DFT results

According to ωB97M-V//ωB97X-D3(BJ), an intermediate in the gas-phase ligand-exchange reaction TiBr₄ + Al(C₂H₅)₃ → Ti(C₂H₅)Br₃ + Al(C₂H₅)₂Br (singlet state, after bond formation but before bond cleavage) (remark: not checked against measurements) has an enthalpy at 298 K relative to the separated reactants of -43.5 kJ/mol. At the ωB97M-V//ωB97X-D3(BJ) level, the reactant-side complex (gas-phase ligand exchange, SnCl₂ + AlH₃ → SnHCl + AlH₂Cl) (calculated as a singlet) (remark: not checked against measurements) shows an enthalpy at 298 K relative to the separated reactants of -16.2 kJ/mol. According to PBE0-D3(BJ)//ωB97X-D3(BJ), the prereactive complex in the gas-phase abstraction reaction of RhCl(PF₃)₂ with SiCl₃ forming Rh(PF₃)₂ and SiCl₄ (spin doublet) (remark: not checked against measurements) has an enthalpy at 298 K relative to the separated reactants of -187.4 kJ/mol. At the r²SCAN-D4//ωB97X-D3(BJ) level, the prereaction adduct in the vapor-phase silylation TaBr₅ + Si₂H₆ → Ta(SiH₃)Br₄ + SiH₃Br (calculated as a singlet) (remark: not checked against measurements) shows an enthalpy at 298 K relative to the separated reactants of -12.7 kJ/mol. According to PW6B95-D3(BJ)//ωB97X-D3(BJ), the pre-reactive complex for the protonolysis reaction RhCl(CO)₂ + CH₃OH → Rh(CH₃O)(CO)₂ + HCl in the gas phase (calculated as a singlet) (remark: not checked against measurements) has an enthalpy at 298 K relative to the separated reactants of -110.7 kJ/mol. At the r²SCAN-D4//ωB97X-D3(BJ) level, the post-reaction complex of the ligand exchange MoOF₄ + SiH(CH₃)₃ → MoH(O)F₃ + SiF(CH₃)₃ in the gas phase (calculated as a singlet) (remark: not checked against measurements) shows an enthalpy at 298 K relative to the separated reactants of -65.1 kJ/mol. At the PW6B95-D3(BJ)//ωB97X-D3(BJ) level, the reactant complex of the gas-phase ligand exchange WH2Cp2 + Zn(C2H5)2 → WH(C2H5)Cp2 + ZnH(C2H5) (calculated as a singlet) (remark: not checked against measurements) shows an enthalpy at 298 K relative to the separated reactants of -47.7 kJ/mol. At the r²SCAN-D4//ωB97X-D3(BJ) level, the reactant complex of the gas-phase abstraction Ru(dmbd)(CO)3 + OH → Ru(CH3C(CH2)C(CH2)CH2)(CO)3 + H2O (doublet; dmbd: 2,3-dimethylbutadiene) (remark: not checked against measurements) shows an enthalpy at 298 K relative to the separated reactants of -69.4 kJ/mol. According to r²SCAN-D4//ωB97X-D3(BJ), the pre-reactive complex for the protonolysis reaction NbI₅ + N₂H₄ → Nb(NH₂NH)I₄ + HI in the gas phase (calculated as a singlet) (remark: not checked against measurements) has an enthalpy at 298 K relative to the separated reactants of -97.5 kJ/mol. At the ωB97M-V//ωB97X-D3(BJ) level, the reactant complex of the gas-phase reaction Al(CH3CH(CH3)O)(CH3)2 + SiH3NHSiH3 → Al(N(SiH3)2)(CH3)2 + CH3CH(CH3)OH (singlet; second reactant: a molecular model of an imide bridge; surface modeled: silicon nitride) (remark: not checked against measurements) shows an enthalpy at 298 K relative to the separated reactants of -71.8 kJ/mol. At the PBE0-D3(BJ)//ωB97X-D3(BJ) level, the product complex of the gas-phase ligand exchange Zn(CH3)2 + AlH3 → ZnH(CH3) + AlH2(CH3) (singlet) (remark: not checked against measurements) shows an enthalpy at 298 K relative to the separated reactants of -122.6 kJ/mol. According to PBE0-D3(BJ)//ωB97X-D3(BJ), the reactant complex of the gas-phase ligand exchange NbF5 + SiH2Cl2 → NbClF4 + SiH2ClF (singlet) (remark: not checked against measurements) has an enthalpy at 298 K relative to the separated reactants of -19.4 kJ/mol. According to r²SCAN-D4//ωB97X-D3(BJ), the reactant complex of the gas-phase abstraction CuCl + H → Cu + HCl (doublet) (remark: not checked against measurements) has an enthalpy at 298 K relative to the separated reactants of -149.7 kJ/mol. At the PW6B95-D3(BJ)//ωB97X-D3(BJ) level, the encounter complex of NiCl₂ and HCl en route to the oxidative-addition product NiHCl₃ in the gas phase (S = 1) (remark: not checked against measurements) shows an enthalpy at 298 K relative to the separated reactants of -34.3 kJ/mol. At the r²SCAN-D4//ωB97X-D3(BJ) level, an intermediate of the gas-phase ligand exchange Ni(CH2CHCH2)Cp + AlH(CH3)2 → NiHCp + Al(CH2CHCH2)(CH3)2 (singlet state, after bond formation but before bond cleavage) (remark: not checked against measurements) shows an enthalpy at 298 K relative to the separated reactants of -92.0 kJ/mol. According to PW6B95-D3(BJ)//ωB97X-D3(BJ), the reactant-side complex (gas-phase ligand exchange, AlH(CH₃)₂ + Zn(C₂H₅)₂ → AlH(C₂H₅)(CH₃) + Zn(C₂H₅)(CH₃)) (calculated as a singlet) (remark: not checked against measurements) has an enthalpy at 298 K relative to the separated reactants of -89.7 kJ/mol. At the PW6B95-D3(BJ)//ωB97X-D3(BJ) level, the pre-reaction adduct for gas-phase formation of WF₅ and SiF(NH₂)₃ from WF₆ and Si(NH₂)₃ (doublet; second reactant: a molecular model of a K centre, which is a threefold Si with an unpaired electron; surface modeled: silicon nitride) (remark: not checked against measurements; strong spin-orbit coupling is left out) shows an enthalpy at 298 K relative to the separated reactants of -15.3 kJ/mol. At the r²SCAN-D4//ωB97X-D3(BJ) level, the reactant complex (RC) for MoOF₄ + SiH(OSiH₃)₃ → Mo(Si(OSiH₃)₃)(OH)F₄ (gas phase) (singlet; second reactant: a molecular model of a hydride; surface modeled: silica) (remark: not checked against measurements) shows an enthalpy at 298 K relative to the separated reactants of -54.4 kJ/mol. At the PBE0-D3(BJ)//ωB97X-D3(BJ) level, the reactant complex of the gas-phase reaction Al(CH3CH(CH3)O)(CH3)2 + cyclo[OSiH2OSiH2OSiH2OSiH2] → Al(OSiH2OSiH2OSiH2OSiH2OCH(CH3)2)(CH3)2 (singlet; second reactant: a molecular model of a siloxane ring of four Si; surface modeled: silica) (remark: not checked against measurements) shows an enthalpy at 298 K relative to the separated reactants of -71.0 kJ/mol. According to PW6B95-D3(BJ)//ωB97X-D3(BJ), the pre-reaction adduct for gas-phase formation of Mo(OSiH₂OSiH₂OH)Cl₄ and HCl from MoCl₅ and HOSiH₂OSiH₂OH (doublet; second reactant: a molecular model of a pair of neighbouring silanols; surface modeled: silica) (remark: not checked against measurements) has an enthalpy at 298 K relative to the separated reactants of -69.1 kJ/mol. At the r²SCAN-D4//ωB97X-D3(BJ) level, the product complex of the gas-phase oxygen transfer MoO2I2 + CO → MoOI2 + CO2 (calculated as a singlet) (remark: not checked against measurements; spin-contaminated) shows an enthalpy at 298 K relative to the separated reactants of 62.3 kJ/mol. According to ωB97M-V//ωB97X-D3(BJ), the reactant-side complex (gas-phase ligand exchange, CuCl + SiH(CH₃)₃ → CuH + SiCl(CH₃)₃) (calculated as a singlet) (remark: not checked against measurements) has an enthalpy at 298 K relative to the separated reactants of -110.7 kJ/mol. At the PBE0-D3(BJ)//ωB97X-D3(BJ) level, the reactant complex of the gas-phase ligand exchange Ga(C2H5)3 + AlCl3 → Ga(C2H5)2Cl + Al(C2H5)Cl2 (singlet) (remark: not checked against measurements) shows an enthalpy at 298 K relative to the separated reactants of -46.2 kJ/mol. At the PBE0-D3(BJ)//ωB97X-D3(BJ) level, the product complex of the gas-phase reaction Hf(CH3O)3Cp + C6H5OH → Hf(OC6H5)(CH3O)2Cp + CH3OH (singlet; second reactant: a molecular model of a phenolic hydroxyl; surface modeled: an oxidised carbon mask, or a resist) (remark: not checked against measurements) shows an enthalpy at 298 K relative to the separated reactants of -45.4 kJ/mol.